First-principles data

Crystal  Symmetry  System  Theory  Remark  Result
solid Ga2(tBu)4(C2H4N)2 (C2H4N has SMILES [CH-]=NC)  -  crystal of discrete molecules packed in P21/c, 2 f.u. in the primitive cell  rev-vdW-DF2  -  average Ga–C bond length 2.031 Å; average Ga–N bond length 2.053 Å; min. intermol. H-H dist. 2.21 Å; closest approach of carbon and hydrogen atoms in different molecules 3.02 Å; min. intermol. C-C dist. 3.66 Å
ferroelectric LiNbO$_3$  R3c  Ti replacing Li  DD-RSH-CAM  this method missed its lab check  max. stable charge state q 3 e; q$_{min}$ (lowest stable charge state) 0.00 e
reaction CH3C(CH2)C(CH3)CH3* → dmbd* + H* on Ru(10-11)  -  dmbd: 2,3-dimethylbutadiene  harmonic transition-state theory on RPBE//rev-vdW-DF2  -  log10(k$_f$/s⁻¹) at 200 °C 9.6; log10(k$_f$/s⁻¹) at 300 °C 10.0; log10(k$_f$/s⁻¹) at 400 °C 10.3; log10(k$_{rev}$/s⁻¹) at 300 °C, per site at unit coverages 5.0
dissociation of SnBr$_2$I⁻ into SnBrI⁻ and Br in the gas phase  -  -  ωB97M-V//ωB97X-D3(BJ)  not checked against measurements  dissociation energy at 0 K 3.60 eV
HfCl$_4$/fluorinated w-ZnO(10$\bar{1}$0) (11.9 F nm⁻²)  -  coverage 0.75 per nm², reacted: split into HfCl3 (on F, O and Zn) and Cl (on Zn), 1 Hf-Cl bond opened  rev-vdW-DF2//r2SCAN+rVV10  not checked against measurements; the surface is metastable, as it has a lower form; other products may be lower  adsorption energy with surface reaction, referenced to the gas-phase molecule (exothermic negative) -2.25 eV
NH$_2$/W(110) adsorption system  -  -  RPBE//rev-vdW-DF2  the same calculation in rev-vdW-DF2 missed its lab check  formation energy with NH$_3$(g) and H$_2$(g) as reference states -0.85 eV
the gas-phase dissociative ionization e⁻ + NbF3Cl2 → NbF2Cl2 + F⁺ + 2 e⁻  -  -  ωB97M-V//ωB97X-D3(BJ)  not checked against measurements  0 K thermochemical limit for the reaction 22.20 eV
atomic O overlayer on Si-terminated PtSi(011), with axes b < a < c  -  1.58 nm² surface supercell  RPBE//rev-vdW-DF2  not checked against measurements; the surface itself rearranges; lies above a mixture of thinner and denser layers in rev-vdW-DF2  adsorbate formation energy averaged over the layer, 2.5 nm⁻², with the chemical potential set by O$_2$(g) -2.48 eV
the reaction RuF5* → RuF4* + F* on Ru/Si-terminated CsCl-type RuSi(110)  -  -  harmonic transition-state theory on optB88-vdW//rev-vdW-DF2  the same calculation in rev-vdW-DF2 missed its lab check on barriers  log10(k$_f$/s⁻¹) at 200 °C 1.0; log10(k$_f$/s⁻¹) at 300 °C 2.7; log10(k$_f$/s⁻¹) at 400 °C 3.8; log10(k$_{rev}$/s⁻¹) at 300 °C, per site at unit coverages -1.8; log₁₀ of the surface reaction probability per collision from the gas phase at 300 °C 0.0
a-HfO$_2$ with a surface OH coverage of 6.7 per nm²  -  reaction Hf(NMe2)4 → HfC8H24N4(H)* (in which the surface's O-H bond parts, with what it took from the surface in brackets; Hf(NMe2)4 = tetrakis(dimethylamido)hafnium) at a full inhibitor layer of benzenethiol (bound by PhSH + OH* → C6H5S* + H2O; 4.2 per nm²), 1.19 nm² surface unit cell  r2SCAN+rVV10  not checked against measurements; a product has no bond to the surface, and might desorb; one patch of a glass that a learned potential made; other bonds change too  E(adsorbed products) − E(separated reactants) -0.19 eV
Si  -  substitutional S dopant, defect charge +2, concentration 1e20 cm⁻³, carrier-phonon scattering not included  PBEsol (partly with r2SCAN force constants) + T-matrix and Boltzmann transport  the same calculation in r2SCAN missed its lab check on dopants that give free carriers; from a small supercell, whose images affect the defect strongly  mean phonon-defect scattering rate at 1 THz (mass perturbation only) 0.00066 ns⁻¹; mean phonon-defect scattering rate at 1.5 THz (mass perturbation only) 0.0037 ns⁻¹; mean phonon-defect scattering rate at 2 THz (mass perturbation only) 0.014 ns⁻¹; mean phonon-defect scattering rate at 3 THz (mass perturbation only) 0.19 ns⁻¹; mean phonon-defect scattering rate at 4 THz (mass perturbation only) 1.0 ns⁻¹; mean phonon-defect scattering rate at 6 THz (mass perturbation only) 1.0 ns⁻¹
4H-SiC  P6$_3$mc  interstitial C neighboring interstitial N, 4H, charge state 0, S = 1/2, approximately C1 symmetry  PBEsol on HSE06 geometries  this charge is never the stable one  combined contribution of all carbon atoms to the net spin magnetisation 0.72 electrons; combined contribution of all nitrogen atoms to the net spin magnetisation 0.02 electrons; combined contribution of all silicon atoms to the net spin magnetisation 0.26 electrons
NH precursor or gas species adsorbed on hydroxylated anatase TiO$_2$(001), terminal OH site density 4.7/nm²  -  coverage 0.78 per nm², reacted: NH2 (with H from the surface, on O)  HSE06-D3//r2SCAN+rVV10  not checked against measurements; the real surface's reconstruction is left out; other products may be lower  adsorption energy with surface reaction, referenced to the gas-phase molecule (exothermic negative) -2.17 eV
tetragonal rutile SnO$_2$  -  P replacing O  DD-RSH-CAM  this charge state isn't settled  nearest-neighbour P–Sn distance, charge state 0 2.32 Å; displacement of P from the lattice site in charge state 0 0.30 Å; nearest-neighbour P–Sn distance, charge state -1 2.32 Å; displacement of P from the lattice site in charge state -1 0.65 Å
monoclinic (P21/c) HfO2 with Gd on 3.12% of the cation sites and F on 1.56% of the anion sites  -  stress-free, one quasi-random Hf31GdO63F cell  DFT-LDA  -  one third of the trace of the static dielectric tensor at fixed strain 17.3; minimum principal value of the static relative permittivity tensor at fixed strain 14.2; intermediate principal value of the clamped static dielectric tensor 18.0; largest principal static ε$_r$ at constant strain 19.8
polar orthorhombic HfO$_2$ (space group 29) with cation-site Mg at 3.12% and compensating O vacancies on 1.56% of the O sublattice  -  ε$_{xx}$ = ε$_{yy}$ = -3% referred to the polar phase's (001) plane, this phase's own lowest-energy orientation, one SQS realization, Hf$_{31}$MgO$_{63}$  DFT-LDA  not checked against measurements  ΔE vs. polar Pca21 film -63.4 meV per formula unit